DFT results

[HSE06+D3] InGaSTe (P-3m1), sheet, 2 layers: calculated smallest direct gap = 0.795 eV
[r²SCAN] Hf4CN3 (P4/mmm): a = 3.221 Å, unit-cell edge length c = 9.110 Å
[HSE] Cd3Zn2S3Te2 (Cm): cell volume per atom = 27 Å^3/atom
[BEEF-vdW] Al4NP3 (R3m) (remark: doubtful: it includes the strain energy of another functional's geometry): formation energy per atom = -0.6 eV/atom
[GGA-PBEsol] Sr2ScZrO6 (C2/m), F_O (3-fold site), 1 in every 18 substituted: ΔE_sub = -3.4 eV
[HSE] Ba2FeSe (P21/m): calculated bandgap = 0.0 eV
[HLE17] Hf2TiAl3 (P63/mmc), (10-10) surface, 9.2 Å film: calculated bandgap = 0.0 eV
[r²SCAN] Zr3In (P63/mmc): a = 6.316 Å, unit-cell edge length c = 5.200 Å, D_calc = 7.182 g/cm³, average nearest-neighbor distance = 3.124 Å, minimum distance between any two atoms = 3.112 Å
[r²SCAN] L12 Pt3In (Pm-3m): a = 4.019 Å [measured: a = 3.992 Å (L1_2)]
[r²SCAN] Rb2ReCl6 (Fm-3m), (111) surface, 17.2 Å film (remark: not the ground state): highest spin moment of any atom = 2.065 Bohr magnetons
[mBEEF] (10-11)-oriented KSnF3 surface (R-3), 21.4 Å thick (remark: doubtful: it includes the strain energy of another functional's geometry): surface formation energy = 0.3 J/m^2
[HSE] Ga4Te2SeS, V_Ga^{0} (site 5 of 8) in a sheet, supercell size: 32 atoms (remark: doubtful): ionization energy = 5.7 eV
[MS-B86bl] Hf2Ta3NbC6 (P-1), C_i^{0}, 24-atom cell, μi = μi(pure element) (remark: doubtful: it includes the strain energy of another functional's geometry): energy of formation = 5.2 eV
[r²SCAN] NbWSi3C5 (P3m1), B_C (site 4 of 5), 1 in every 20 substituted: a = 3.143 Å, unit-cell edge length c = 13.57 Å, average bond length at the dopant site (4 nearest neighbors) = 2.105 Å, lattice volume change on a per-atom basis = 0.355 %
[GGA-PBEsol] (010)-oriented Y3RhPd2In2Sn surface (Amm2), 6.6 Å thick: DOS within ~0.2 eV of EF = 0.933 states/eV per atom
[GGA-PBEsol] double perovskite Sr2CoNbO6 (Fm-3m), Sn_Co, 1 in every 4 substituted (remark: doubtful: two programs disagree under PBEsol): net spin magnetic moment per cell = 0.073 Bohr magnetons